{"compound": "Ba2O9SrV3", "space_group": "P-3m1", "method": "DFT (PBEsol)", "remark": "doubtful: the cell and its end members may not have kept one structure", "energy of mixing from BaVO3 and SrVO3 in the Pm-3m structure [meV/atom]": 5.431}